First-principles data

Formula & Symmetry & Case & Theory & Result \\
\hline
rock-salt ScS & - & Sn_{Sc}, substituted fraction x = 1/16 & M06-SX & density of states within about 0.4 eV of the Fermi level 0.347 states/eV per atom \\
WCoGe & P31m & As_{Ge} (9-fold site), substituted fraction x = 1/9 & optB88-vdW & density of states within about 0.4 eV of the Fermi level 1.040 states/eV per atom; spin polarisation near the Fermi level -11.08 %; net spin moment of the cell 6.061 μB; largest spin moment on one atom 0.545 μB \\
TaNb2WS8 & P-6m2 & Se_{S} (site 3 of 4), substituted fraction x = 1/32 & rVV10 & density of states within about 0.4 eV of the Fermi level 0.537 states/eV per atom \\
La2Zn5Al3 & P-4m2 & neutral V_{Al} (5-fold site), supercell of 30 atoms & r2SCAN meta-GGA & density of states within about 0.4 eV of the Fermi level 0.479 states/eV per atom \\
FeRh2S4 & I4_1/amd & - & SCAN+rVV10 & density of states within about 0.4 eV of the Fermi level 0.580 states/eV per atom \\
TiSi3TaC5 & P3m1 & Mo_{Ta}, substituted fraction x = 1/4 & BEEF-vdW & density of states within about 0.4 eV of the Fermi level 0.196 states/eV per atom \\
Ru5Co3Ge2Si6 & P4mm & Ni_{Si} (site 4 of 6), 16.7% Ni substitution & r2SCAN meta-GGA & density of states within about 0.4 eV of the Fermi level 0.344 states/eV per atom; spin polarisation near the Fermi level -14.03 %; largest spin moment on one atom 1.458 μB \\
AuAg2Sn & I-4m2 & Cu_{Au}, substituted fraction x = 1/8 & HSE06 hybrid DFT & density of states within about 0.4 eV of the Fermi level 0.207 states/eV per atom \\
Mn2FePtNi8 & Cm & - & r2SCAN+rVV10 & density of states within about 0.4 eV of the Fermi level 0.512 states/eV per atom; spin polarisation near the Fermi level -34.91 %; largest spin moment on one atom 3.689 μB \\
LaRh2PtB & P4/mmm & neutral V_{Pt}, supercell of 30 atoms & HSE06 hybrid DFT & density of states within about 0.4 eV of the Fermi level 0.170 states/eV per atom \\
LaYRu2Si2 & P4mm & - & GGA-PBEsol & density of states within about 0.4 eV of the Fermi level 0.668 states/eV per atom; shear modulus (Hill average) 50.57 GPa; Young's modulus (Hill average) 128.2 GPa; elastic constant C11 204.5 GPa; elastic constant C12 74.79 GPa; elastic constant C13 54.00 GPa \\
PtCu6Zn & P4/mmm & neutral V_{Cu} (site 2 of 2), supercell of 32 atoms & r2SCAN+D3(BJ)-ATM+SOC & density of states within about 0.4 eV of the Fermi level 0.289 states/eV per atom \\